Computed values

With r2SCAN, we obtain for AcRu2Ge2 in Pnma, no. 62 a ΔE_f of -0.47 eV/atom.
Calculations on LaWB4 in Pbam, no. 55 with r2SCAN+rVV10 yield a ΔE_f of -0.50 eV/atom.